Simulation summary

PET-OMat-S (machine-learned potential) run on Al3PdSr in I4mm (remark: without LO-TO splitting) finished: highest-frequency Γ mode without LO–TO splitting = 288 cm⁻¹